DFT results

We ran RPBE//rev-vdW-DF2 on SiHBr3(a) → SiHBr2(a) + Br(a) on the Mo(321) facet (remark: it probably has a faster way to split; no saddle, as the path falls straight to the products; a reactant or product has no intact minimum; further bonds break past the saddle) and found that its highest energy on the proposed pathway, relative to the vapor-phase reactant is -1.78 eV.